Simulation summary

Within DD-PBE0 + transition-state theory with r2SCAN prefactors, V_O in amorphous In-Zn-O (In:Zn = 2:1 at. ratio) (mean over samples) (remark: a learned potential made the glass; not checked against measurements) is found to have an Ea of defect diffusion in charge state +2, 100–400 °C of 1.13 eV. Within HSE06 + transition-state theory with r2SCAN prefactors, V_O in amorphous In-Ga-Zn-O (In:Ga:Zn = 3:1:1 at. ratio) (168-atom sample no. 2) (remark: a learned potential made the glass; not checked against measurements) is found to have an Ea of defect diffusion in charge state +2, 100–400 °C of 1.63 eV and a log10 of the pre-exponential factor of the diffusion coefficient in cm²/s, q = +2, from 100 to 400 °C of -1.4. an O vacancy in amorphous Ga-Zn oxide (Ga:Zn = 1:2) (156-atom sample no. 5) was studied in r2SCAN + transition-state theory (remark: a learned potential made the glass; not checked against measurements), where its Ea of defect diffusion in charge state +2, 100–400 °C equals 1.49 eV and its log10 of the pre-exponential factor of the diffusion coefficient in cm²/s, q = +2, from 100 to 400 °C equals 0.4. Within HISS + transition-state theory with r2SCAN prefactors, V_O in amorphous Ga-Zn-O (Ga:Zn = 2:1 at. ratio) (168-atom sample no. 2) (remark: a learned potential made the glass; not checked against measurements) is found to have an Ea of defect diffusion in charge state +2, 100–400 °C of 2.03 eV and a log10 of the pre-exponential factor of the diffusion coefficient in cm²/s, q = +2, from 100 to 400 °C of 0.3. V_O in amorphous In-Zn-O (In:Zn = 1:2 at. ratio) (156-atom sample no. 6) was studied in HSE06 (relaxed in HSE06) + transition-state theory with r2SCAN prefactors (remark: a learned potential made the glass; not checked against measurements; the highest saddle's energy is only estimated), where its Ea of defect diffusion in charge state +2, 100–400 °C equals 1.26 eV and its log10 of the pre-exponential factor of the diffusion coefficient in cm²/s, q = +2, from 100 to 400 °C equals -0.6. H interstitial in amorphous In-Ga-Zn-O (In:Ga:Zn = 10:1:1) (177-atom sample no. 2) was studied in r2SCAN + transition-state theory (remark: a learned potential made the glass; the activation energy is too high, to judge by measurements), where its Ea of defect diffusion in charge state +1, 100–400 °C equals 1.43 eV and its log10 of the pre-exponential factor of the diffusion coefficient in cm²/s, q = +1, from 100 to 400 °C equals -0.5. Within DD-PBE0 + transition-state theory with r2SCAN prefactors, H at an interstitial site in a-In2O3 (180-atom sample no. 1) (remark: a learned potential made the glass; the activation energy is too high, to judge by measurements) is found to have an Ea of defect diffusion in charge state +1, 100–400 °C of 1.07 eV and a log10 of the pre-exponential factor of the diffusion coefficient in cm²/s, q = +1, from 100 to 400 °C of -2.2. an O vacancy in amorphous Ga-Zn oxide (Ga:Zn = 1:5) (150-atom sample no. 7) was studied in HSE06 + transition-state theory with r2SCAN prefactors (remark: a learned potential made the glass; not checked against measurements; corrected for the glass's own relaxation), where its Ea of defect diffusion in charge state +2, 100–400 °C equals 1.45 eV and its log10 of the pre-exponential factor of the diffusion coefficient in cm²/s, q = +2, from 100 to 400 °C equals -1.6. Within HSE06 (relaxed in HSE06) + transition-state theory with r2SCAN prefactors, interstitial H in amorphous In-Ga oxide (In:Ga = 1:2) (180-atom sample no. 2) (remark: a learned potential made the glass; the activation energy is too high, to judge by measurements) is found to have an Ea of defect diffusion in charge state +1, 100–400 °C of 1.26 eV and a log10 of the pre-exponential factor of the diffusion coefficient in cm²/s, q = +1, from 100 to 400 °C of -1.4. Within HSE06 + transition-state theory with r2SCAN prefactors, vacant O site in amorphous InGaZnO4 (168-atom sample no. 5) (remark: a learned potential made the glass; not checked against measurements; corrected for the glass's own relaxation) is found to have an Ea of defect diffusion in charge state +2, 100–400 °C of 1.18 eV and a log10 of the pre-exponential factor of the diffusion coefficient in cm²/s, q = +2, from 100 to 400 °C of -1.6. a-In-Ga-O (In:Ga = 2:1) containing an H_i defect (180-atom sample no. 7) was studied in r2SCAN + transition-state theory (remark: a learned potential made the glass; the activation energy is too high, to judge by measurements), where its Ea of defect diffusion in charge state +1, 100–400 °C equals 1.25 eV and its log10 of the pre-exponential factor of the diffusion coefficient in cm²/s, q = +1, from 100 to 400 °C equals -2.1. Within HSE06 (relaxed in HSE06) + transition-state theory with r2SCAN prefactors, an O vacancy in amorphous In-Ga-Zn oxide (In:Ga:Zn = 1:2:1) (171-atom sample no. 2) (remark: a learned potential made the glass; not checked against measurements; corrected for the glass's own relaxation) is found to have an Ea of defect diffusion in charge state +2, 100–400 °C of 1.18 eV and a log10 of the pre-exponential factor of the diffusion coefficient in cm²/s, q = +2, from 100 to 400 °C of -2.7. Within DD-PBE0 + transition-state theory with r2SCAN prefactors, a-In-Zn-O (In:Zn = 1:1) containing an H_i defect (162-atom sample no. 2) (remark: a learned potential made the glass; the activation energy is too high, to judge by measurements) is found to have an Ea of defect diffusion in charge state +1, 100–400 °C of 1.11 eV and a log10 of the pre-exponential factor of the diffusion coefficient in cm²/s, q = +1, from 100 to 400 °C of -2.2. Within r2SCAN + transition-state theory, H interstitial in amorphous In-Ga-Zn-O (In:Ga:Zn = 2:1:3) (162-atom sample no. 6) (remark: a learned potential made the glass; the activation energy is too high, to judge by measurements) is found to have an Ea of defect diffusion in charge state +1, 100–400 °C of 1.32 eV and a log10 of the pre-exponential factor of the diffusion coefficient in cm²/s, q = +1, from 100 to 400 °C of -1.4. V_O in amorphous In-Ga-O (In:Ga = 1:5 at. ratio) (180-atom sample no. 8) was studied in DD-PBE0 + transition-state theory with r2SCAN prefactors (remark: a learned potential made the glass; not checked against measurements), where its Ea of defect diffusion in charge state +2, 100–400 °C equals 1.51 eV and its log10 of the pre-exponential factor of the diffusion coefficient in cm²/s, q = +2, from 100 to 400 °C equals -1.2. a-Ga-Zn-O (Ga:Zn = 5:1) containing an H_i defect (174-atom sample no. 4) was studied in HISS + transition-state theory with r2SCAN prefactors (remark: a learned potential made the glass; the activation energy is too high, to judge by measurements), where its Ea of defect diffusion in charge state +1, 100–400 °C equals 1.66 eV and its log10 of the pre-exponential factor of the diffusion coefficient in cm²/s, q = +1, from 100 to 400 °C equals -0.8. Within HSE06 (relaxed in HSE06) + transition-state theory with r2SCAN prefactors, H interstitial in amorphous In-Ga-Zn-O (In:Ga:Zn = 4:1:1) (174-atom sample no. 1) (remark: a learned potential made the glass; the activation energy is too high, to judge by measurements) is found to have an Ea of defect diffusion in charge state +1, 100–400 °C of 1.55 eV and a log10 of the pre-exponential factor of the diffusion coefficient in cm²/s, q = +1, from 100 to 400 °C of -1.0. Within HISS + transition-state theory with r2SCAN prefactors, an O vacancy in amorphous Ga2O3 (180-atom sample no. 5) (remark: a learned potential made the glass; not checked against measurements) is found to have an Ea of defect diffusion in charge state +2, 100–400 °C of 2.49 eV and a log10 of the pre-exponential factor of the diffusion coefficient in cm²/s, q = +2, from 100 to 400 °C of -0.4. an O vacancy in amorphous In-Ga-Zn oxide (In:Ga:Zn = 1:4:1) (174-atom sample no. 7) was studied in DD-PBE0 + transition-state theory with r2SCAN prefactors (remark: a learned potential made the glass; not checked against measurements), where its Ea of defect diffusion in charge state +2, 100–400 °C equals 1.62 eV and its log10 of the pre-exponential factor of the diffusion coefficient in cm²/s, q = +2, from 100 to 400 °C equals -2.7. V_O in amorphous In-Ga-Zn-O (In:Ga:Zn = 1:1:4 at. ratio) (156-atom sample no. 5) was studied in HSE06 (relaxed in HSE06) + transition-state theory with r2SCAN prefactors (remark: a learned potential made the glass; not checked against measurements; corrected for the glass's own relaxation), where its Ea of defect diffusion in charge state +2, 100–400 °C equals 1.40 eV and its log10 of the pre-exponential factor of the diffusion coefficient in cm²/s, q = +2, from 100 to 400 °C equals -1.0. Within HSE06 (relaxed in HSE06) + transition-state theory with r2SCAN prefactors, interstitial H in amorphous In-Ga-Zn oxide (In:Ga:Zn = 2:2:1) (168-atom sample no. 5) (remark: a learned potential made the glass; the activation energy is too high, to judge by measurements) is found to have an Ea of defect diffusion in charge state +1, 100–400 °C of 1.26 eV and a log10 of the pre-exponential factor of the diffusion coefficient in cm²/s, q = +1, from 100 to 400 °C of -0.8. Within HSE06 + transition-state theory with r2SCAN prefactors, a-In-Zn-O (In:Zn = 5:1) containing an H_i defect (174-atom sample no. 5) (remark: a learned potential made the glass; the activation energy is too high, to judge by measurements) is found to have an Ea of defect diffusion in charge state +1, 100–400 °C of 1.35 eV and a log10 of the pre-exponential factor of the diffusion coefficient in cm²/s, q = +1, from 100 to 400 °C of -0.4. H interstitial in amorphous In-Ga-Zn-O (In:Ga:Zn = 4:2:3) (168-atom sample no. 3) was studied in HISS + transition-state theory with r2SCAN prefactors (remark: a learned potential made the glass; the activation energy is too high, to judge by measurements; corrected for the glass's own relaxation), where its Ea of defect diffusion in charge state +1, 100–400 °C equals 1.41 eV and its log10 of the pre-exponential factor of the diffusion coefficient in cm²/s, q = +1, from 100 to 400 °C equals -0.9. Within r2SCAN + transition-state theory, V_O in amorphous In-Ga-Zn-O (In:Ga:Zn = 2:1:2 at. ratio) (mean over samples) (remark: a learned potential made the glass; not checked against measurements) is found to have an Ea of defect diffusion in charge state +2, 100–400 °C of 1.38 eV. Within HISS + transition-state theory with r2SCAN prefactors, H interstitial in amorphous In-Ga-Zn-O (In:Ga:Zn = 5:1:6) (162-atom sample no. 7) (remark: a learned potential made the glass; the activation energy is too high, to judge by measurements) is found to have an Ea of defect diffusion in charge state +1, 100–400 °C of 1.36 eV and a log10 of the pre-exponential factor of the diffusion coefficient in cm²/s, q = +1, from 100 to 400 °C of -0.7. Within r2SCAN + transition-state theory, V_O in amorphous In-Ga-Zn-O (In:Ga:Zn = 5:1:3 at. ratio) (168-atom sample no. 5) (remark: a learned potential made the glass; not checked against measurements) is found to have an Ea of defect diffusion in charge state +2, 100–400 °C of 1.39 eV and a log10 of the pre-exponential factor of the diffusion coefficient in cm²/s, q = +2, from 100 to 400 °C of -1.4. Within HISS + transition-state theory with r2SCAN prefactors, an O vacancy in amorphous In-Ga-Zn oxide (In:Ga:Zn = 1:1:2) (mean over samples) (remark: a learned potential made the glass; not checked against measurements) is found to have an Ea of defect diffusion in charge state +2, 100–400 °C of 1.47 eV. Within HISS + transition-state theory with r2SCAN prefactors, V_O in amorphous In-Ga-Zn-O (In:Ga:Zn = 3:1:2 at. ratio) (168-atom sample no. 2) (remark: a learned potential made the glass; not checked against measurements) is found to have an Ea of defect diffusion in charge state +2, 100–400 °C of 1.28 eV and a log10 of the pre-exponential factor of the diffusion coefficient in cm²/s, q = +2, from 100 to 400 °C of -1.6. interstitial H in amorphous In-Zn oxide (In:Zn = 1:5) (150-atom sample no. 3) was studied in HISS + transition-state theory with r2SCAN prefactors (remark: a learned potential made the glass; the activation energy is too high, to judge by measurements), where its Ea of defect diffusion in charge state +1, 100–400 °C equals 1.20 eV and its log10 of the pre-exponential factor of the diffusion coefficient in cm²/s, q = +1, from 100 to 400 °C equals -1.2. a-In-Ga-O (In:Ga = 3:1) containing an H_i defect (180-atom sample no. 7) was studied in HSE06 (relaxed in HSE06) + transition-state theory with r2SCAN prefactors (remark: a learned potential made the glass; the activation energy is too high, to judge by measurements), where its Ea of defect diffusion in charge state +1, 100–400 °C equals 1.19 eV and its log10 of the pre-exponential factor of the diffusion coefficient in cm²/s, q = +1, from 100 to 400 °C equals -1.0. V_O in amorphous In-Zn-O (In:Zn = 1:3 at. ratio) (153-atom sample no. 2) was studied in HSE06 + transition-state theory with r2SCAN prefactors (remark: a learned potential made the glass; not checked against measurements), where its Ea of defect diffusion in charge state +2, 100–400 °C equals 1.49 eV and its log10 of the pre-exponential factor of the diffusion coefficient in cm²/s, q = +2, from 100 to 400 °C equals -0.5. Within r2SCAN + transition-state theory, V_O in amorphous In-Ga-O (In:Ga = 1:1 at. ratio) (180-atom sample no. 1) (remark: a learned potential made the glass; not checked against measurements) is found to have an Ea of defect diffusion in charge state +2, 100–400 °C of 1.35 eV and a log10 of the pre-exponential factor of the diffusion coefficient in cm²/s, q = +2, from 100 to 400 °C of -1.7.